CaAg2F8 [P4/mcc]
functional: DFT (r2SCAN)
rms thermal displacement of Ag atoms parallel to c at 298 K: 0.122 angstrom
√⟨u_⊥c²⟩ of Ag at 298 K: 0.103 angstrom
rms thermal displacement of Ca atoms parallel to c at 298 K: 0.095 angstrom
√⟨u_⊥c²⟩ of Ca at 298 K: 0.115 angstrom
rms thermal displacement of F atoms parallel to c at 298 K: 0.174 angstrom
√⟨u_⊥c²⟩ of F at 298 K: 0.153 angstrom

tetragonal CoSr3ON2 [P4/mmm]
functional: DFT (r2SCAN)
rms thermal displacement of N atoms parallel to c at 298 K: 0.079 angstrom
√⟨u_⊥c²⟩ of N at 298 K: 0.092 angstrom

Gd2OSe2 [Pnma]
functional: DFT (r2SCAN)
rms displacement of Se along the a axis at 298 K: 0.099 angstrom
rms displacement of Se along the b axis at 298 K: 0.090 angstrom
rms thermal displacement of Se atoms parallel to c at 298 K: 0.086 angstrom

Nd2TiO5 [Pnma]
functional: DFT (r2SCAN)
rms displacement of O along the a axis at 298 K: 0.084 angstrom
rms displacement of O along the b axis at 298 K: 0.074 angstrom
rms thermal displacement of O atoms parallel to c at 298 K: 0.089 angstrom

monoclinic SnSrSiO5 [C2/c]
functional: DFT (r2SCAN)
rms displacement of Sr along the a axis at 298 K: 0.120 angstrom
rms displacement of Sr along the b axis at 298 K: 0.066 angstrom
rms thermal displacement of Sr atoms parallel to c at 298 K: 0.174 angstrom
rms displacement of Sn along the a axis at 298 K: 0.064 angstrom
rms displacement of Sn along the b axis at 298 K: 0.064 angstrom
rms thermal displacement of Sn atoms parallel to c at 298 K: 0.058 angstrom

rhombohedral Bi2GeSe4 [R3m]
functional: r2SCAN+rVV10
rms thermal displacement of Bi atoms parallel to c at 298 K: 0.139 angstrom
√⟨u_⊥c²⟩ of Bi at 298 K: 0.098 angstrom
rms thermal displacement of Ge atoms parallel to c at 298 K: 0.136 angstrom
√⟨u_⊥c²⟩ of Ge at 298 K: 0.124 angstrom
rms thermal displacement of Se atoms parallel to c at 298 K: 0.131 angstrom
√⟨u_⊥c²⟩ of Se at 298 K: 0.101 angstrom

triclinic sodium pyrosulfate (Na2S2O7) [P-1]
functional: DFT (r2SCAN)
rms displacement of Na along the a axis at 298 K: 0.141 angstrom
rms displacement of Na along the b axis at 298 K: 0.153 angstrom
rms thermal displacement of Na atoms parallel to c at 298 K: 0.149 angstrom
rms displacement of S along the a axis at 298 K: 0.107 angstrom
rms displacement of S along the b axis at 298 K: 0.107 angstrom
rms thermal displacement of S atoms parallel to c at 298 K: 0.109 angstrom

monoclinic AlCaBaF7 [P2/c]
functional: DFT (r2SCAN)
rms displacement of Al along the a axis at 298 K: 0.082 angstrom
rms displacement of Al along the b axis at 298 K: 0.083 angstrom
rms thermal displacement of Al atoms parallel to c at 298 K: 0.077 angstrom
rms displacement of F along the a axis at 298 K: 0.111 angstrom
rms displacement of F along the b axis at 298 K: 0.113 angstrom
rms thermal displacement of F atoms parallel to c at 298 K: 0.110 angstrom

trigonal Ga2Ba3Ge4O14 [P321]
functional: DFT (r2SCAN)
rms thermal displacement of Ba atoms parallel to c at 298 K: 0.089 angstrom
√⟨u_⊥c²⟩ of Ba at 298 K: 0.080 angstrom
rms thermal displacement of Ga atoms parallel to c at 298 K: 0.078 angstrom
√⟨u_⊥c²⟩ of Ga at 298 K: 0.074 angstrom
rms thermal displacement of Ge atoms parallel to c at 298 K: 0.062 angstrom
√⟨u_⊥c²⟩ of Ge at 298 K: 0.067 angstrom

SmTaO4 [P2/c]
functional: DFT (r2SCAN)
rms displacement of O along the a axis at 298 K: 0.076 angstrom
rms displacement of O along the b axis at 298 K: 0.077 angstrom
rms thermal displacement of O atoms parallel to c at 298 K: 0.078 angstrom

double perovskite YNMO
functional: r2SCAN+U
rms displacement of Y along the a axis at 298 K: 0.067 angstrom
rms displacement of Y along the b axis at 298 K: 0.061 angstrom
rms thermal displacement of Y atoms parallel to c at 298 K: 0.067 angstrom
rms displacement of Ni along the a axis at 298 K: 0.062 angstrom
rms displacement of Ni along the b axis at 298 K: 0.061 angstrom
rms thermal displacement of Ni atoms parallel to c at 298 K: 0.059 angstrom

orthorhombic MnK2Te2 [Ibam]
functional: r2SCAN+rVV10
rms displacement of Te along the a axis at 298 K: 0.161 angstrom
rms displacement of Te along the b axis at 298 K: 0.150 angstrom
rms thermal displacement of Te atoms parallel to c at 298 K: 0.132 angstrom

Ba2CaCuCr2F14 [C2/c]
functional: r2SCAN+U
rms displacement of Ba along the a axis at 298 K: 0.094 angstrom
rms displacement of Ba along the b axis at 298 K: 0.099 angstrom
rms thermal displacement of Ba atoms parallel to c at 298 K: 0.101 angstrom
rms displacement of Ca along the a axis at 298 K: 0.099 angstrom
rms displacement of Ca along the b axis at 298 K: 0.086 angstrom
rms thermal displacement of Ca atoms parallel to c at 298 K: 0.083 angstrom

orthorhombic Mg2CaSe3 [Immm]
functional: DFT (r2SCAN)
rms displacement of Ca along the a axis at 298 K: 0.095 angstrom
rms displacement of Ca along the b axis at 298 K: 0.090 angstrom
rms thermal displacement of Ca atoms parallel to c at 298 K: 0.099 angstrom
rms displacement of Mg along the a axis at 298 K: 0.108 angstrom
rms displacement of Mg along the b axis at 298 K: 0.132 angstrom
rms thermal displacement of Mg atoms parallel to c at 298 K: 0.107 angstrom

monoclinic In4HgTe3 [P2/c]
functional: r2SCAN+rVV10
rms displacement of Te along the a axis at 298 K: 0.131 angstrom
rms displacement of Te along the b axis at 298 K: 0.130 angstrom
rms thermal displacement of Te atoms parallel to c at 298 K: 0.127 angstrom

monoclinic HoLiO2 [P21/c]
functional: DFT (r2SCAN)
rms displacement of O along the a axis at 298 K: 0.081 angstrom
rms displacement of O along the b axis at 298 K: 0.078 angstrom
rms thermal displacement of O atoms parallel to c at 298 K: 0.087 angstrom

triclinic Y2SrSi3O10 [P-1]
functional: DFT (r2SCAN)
rms displacement of Si along the a axis at 298 K: 0.067 angstrom
rms displacement of Si along the b axis at 298 K: 0.068 angstrom
rms thermal displacement of Si atoms parallel to c at 298 K: 0.066 angstrom
rms displacement of O along the a axis at 298 K: 0.089 angstrom
rms displacement of O along the b axis at 298 K: 0.090 angstrom
rms thermal displacement of O atoms parallel to c at 298 K: 0.090 angstrom

monoclinic AgLaSrS3 [P21/m]
functional: r2SCAN+rVV10
rms displacement of Ag along the a axis at 298 K: 0.146 angstrom
rms displacement of Ag along the b axis at 298 K: 0.135 angstrom
rms thermal displacement of Ag atoms parallel to c at 298 K: 0.115 angstrom
rms displacement of Sr along the a axis at 298 K: 0.101 angstrom
rms displacement of Sr along the b axis at 298 K: 0.096 angstrom
rms thermal displacement of Sr atoms parallel to c at 298 K: 0.098 angstrom

monoclinic BaRhP2O8 [C2/m]
functional: DFT (r2SCAN)
rms displacement of P along the a axis at 298 K: 0.071 angstrom
rms displacement of P along the b axis at 298 K: 0.066 angstrom
rms thermal displacement of P atoms parallel to c at 298 K: 0.073 angstrom
rms displacement of O along the a axis at 298 K: 0.100 angstrom
rms displacement of O along the b axis at 298 K: 0.101 angstrom
rms thermal displacement of O atoms parallel to c at 298 K: 0.093 angstrom

triclinic Ba3Ge2B6O16 [P-1]
functional: DFT (r2SCAN)
rms displacement of B along the a axis at 298 K: 0.078 angstrom
rms displacement of B along the b axis at 298 K: 0.078 angstrom
rms thermal displacement of B atoms parallel to c at 298 K: 0.074 angstrom
rms displacement of O along the a axis at 298 K: 0.095 angstrom
rms displacement of O along the b axis at 298 K: 0.099 angstrom
rms thermal displacement of O atoms parallel to c at 298 K: 0.098 angstrom

monoclinic lithium europium tetraphosphate (LiEuP4O12) [C2/c]
functional: DFT (r2SCAN)
rms displacement of Li along the a axis at 298 K: 0.123 angstrom
rms displacement of Li along the b axis at 298 K: 0.102 angstrom
rms thermal displacement of Li atoms parallel to c at 298 K: 0.119 angstrom
rms displacement of Eu along the a axis at 298 K: 0.091 angstrom
rms displacement of Eu along the b axis at 298 K: 0.079 angstrom
rms thermal displacement of Eu atoms parallel to c at 298 K: 0.083 angstrom

monoclinic CuMnP2O8 [P21/m]
functional: r2SCAN+U
rms displacement of Cu along the a axis at 298 K: 0.102 angstrom
rms displacement of Cu along the b axis at 298 K: 0.068 angstrom
rms thermal displacement of Cu atoms parallel to c at 298 K: 0.083 angstrom
rms displacement of Mn along the a axis at 298 K: 0.116 angstrom
rms displacement of Mn along the b axis at 298 K: 0.074 angstrom
rms thermal displacement of Mn atoms parallel to c at 298 K: 0.083 angstrom

monoclinic ScY2K3S6 [C2/m]
functional: r2SCAN+rVV10
rms displacement of K along the a axis at 298 K: 0.123 angstrom
rms displacement of K along the b axis at 298 K: 0.122 angstrom
rms thermal displacement of K atoms parallel to c at 298 K: 0.108 angstrom
rms displacement of Y along the a axis at 298 K: 0.082 angstrom
rms displacement of Y along the b axis at 298 K: 0.081 angstrom
rms thermal displacement of Y atoms parallel to c at 298 K: 0.091 angstrom

monoclinic calcium metaniobate (CaNb2O6) [C2/m]
functional: DFT (r2SCAN)
rms displacement of Ca along the a axis at 298 K: 0.105 angstrom
rms displacement of Ca along the b axis at 298 K: 0.085 angstrom
rms thermal displacement of Ca atoms parallel to c at 298 K: 0.080 angstrom
rms displacement of Nb along the a axis at 298 K: 0.066 angstrom
rms displacement of Nb along the b axis at 298 K: 0.059 angstrom
rms thermal displacement of Nb atoms parallel to c at 298 K: 0.070 angstrom

Tl4ThTe4 [C2/m]
functional: r2SCAN+rVV10
rms displacement of Te along the a axis at 298 K: 0.152 angstrom
rms displacement of Te along the b axis at 298 K: 0.124 angstrom
rms thermal displacement of Te atoms parallel to c at 298 K: 0.148 angstrom

tetragonal SnSc3O [P4/mbm]
functional: DFT (r2SCAN)
rms thermal displacement of Sc atoms parallel to c at 298 K: 0.085 angstrom
√⟨u_⊥c²⟩ of Sc at 298 K: 0.084 angstrom
rms thermal displacement of Sn atoms parallel to c at 298 K: 0.087 angstrom
√⟨u_⊥c²⟩ of Sn at 298 K: 0.088 angstrom
rms thermal displacement of O atoms parallel to c at 298 K: 0.093 angstrom
√⟨u_⊥c²⟩ of O at 298 K: 0.078 angstrom

rhombohedral ZrLi2TeO6 [R3]
functional: DFT (r2SCAN)
rms thermal displacement of O atoms parallel to c at 298 K: 0.081 angstrom
√⟨u_⊥c²⟩ of O at 298 K: 0.075 angstrom

monoclinic Ag2Ba3S4 [C2/m]
functional: r2SCAN+rVV10
rms displacement of S along the a axis at 298 K: 0.103 angstrom
rms displacement of S along the b axis at 298 K: 0.104 angstrom
rms thermal displacement of S atoms parallel to c at 298 K: 0.102 angstrom

orthorhombic Mg2Ba2B2TeO10 [Cmce]
functional: DFT (r2SCAN)
rms displacement of O along the a axis at 298 K: 0.110 angstrom
rms displacement of O along the b axis at 298 K: 0.088 angstrom
rms thermal displacement of O atoms parallel to c at 298 K: 0.075 angstrom

hexagonal platinum disulfide (PtS2) [P63mc]
functional: r2SCAN+rVV10
rms thermal displacement of Pt atoms parallel to c at 298 K: 0.079 angstrom
√⟨u_⊥c²⟩ of Pt at 298 K: 0.055 angstrom
rms thermal displacement of S atoms parallel to c at 298 K: 0.081 angstrom
√⟨u_⊥c²⟩ of S at 298 K: 0.071 angstrom

MnPtSnO6 [P42nm]
functional: r2SCAN+U
rms thermal displacement of O atoms parallel to c at 298 K: 0.059 angstrom
√⟨u_⊥c²⟩ of O at 298 K: 0.084 angstrom

rhombohedral HoLiSe2 [R-3m]
functional: DFT (r2SCAN)
rms thermal displacement of Li atoms parallel to c at 298 K: 0.185 angstrom
√⟨u_⊥c²⟩ of Li at 298 K: 0.205 angstrom
rms thermal displacement of Ho atoms parallel to c at 298 K: 0.107 angstrom
√⟨u_⊥c²⟩ of Ho at 298 K: 0.086 angstrom
rms thermal displacement of Se atoms parallel to c at 298 K: 0.095 angstrom
√⟨u_⊥c²⟩ of Se at 298 K: 0.092 angstrom